[harmonic transition-state theory on optB88-vdW//rev-vdW-DF2] reaction Ru(CH3C(O)CHC(CH2)O)(acac)2* → Ru(acac)2* + CH3C(O)CHC(CH2)O* on Ru(10-11), acac: acetylacetonate (remark: the same calculation in rev-vdW-DF2 missed its lab check on barriers; close to its periodic image, so may depend on the cell's size): log₁₀ of the forward rate constant kf (s⁻¹) at 200 °C = 2.3, log₁₀ of the forward rate constant kf (s⁻¹) at 300 °C = 4.3, log₁₀ of the forward rate constant kf (s⁻¹) at 400 °C = 5.7
[harmonic transition-state theory on RPBE//rev-vdW-DF2] the reaction Rh(EtCp)(cod)* + O* → Rh(cyclo[CCH2CH2CHCHCH2CH2CH])(EtCp)* + OH* on Rh(211) precovered with 7.9 O per nm², 1.78 nm² cell, cod: 1,5-cyclooctadiene (remark: the layer rearranges into a higher form than its reference, and a lower one may exist; the barrier may be too high, as the path starts above the reactants' lowest state; the surface itself rearranges; may be too fast, as any rise to the separated fragments isn't counted): log10 of the forward rate constant in s⁻¹ at 200 °C, per site at unit coverages = -7.7, log10 of the forward rate constant in s⁻¹ at 300 °C, per site at unit coverages = -4.1, log10 of the forward rate constant in s⁻¹ at 400 °C, per site at unit coverages = -1.6
[harmonic transition-state theory on optB88-vdW//rev-vdW-DF2] the reaction Hf(NH)Cl3* → Hf(NH)Cl2* + Cl* on Hf/N-terminated HfN(100) (remark: the same calculation in rev-vdW-DF2 missed its lab check on barriers): log₁₀ of the forward rate constant kf (s⁻¹) at 200 °C = 3.8, log₁₀ of the forward rate constant kf (s⁻¹) at 300 °C = 5.4, log₁₀ of the forward rate constant kf (s⁻¹) at 400 °C = 6.5, base-10 logarithm of the per-site reverse rate constant in s⁻¹ at 300 °C and unit coverages = 10.9
[harmonic transition-state theory on rev-vdW-DF2] the reaction RuH2(PF3)4* → RuH(PF3)4* + H* on Al-terminated RuAl(100) precovered with 4.3 C2H5 per nm², 1.61 nm² cell (remark: this method missed its lab check on clean surfaces' barriers; an adsorbed state may be short-lived; only a state on top of the layer, and a chemisorbed one may have been missed; the program warned about an electronic state; may be too fast, as any rise to the separated fragments isn't counted): log₁₀ of the forward rate constant kf (s⁻¹) at 200 °C = 0.0, log₁₀ of the forward rate constant kf (s⁻¹) at 300 °C = 2.2, log₁₀ of the forward rate constant kf (s⁻¹) at 400 °C = 3.8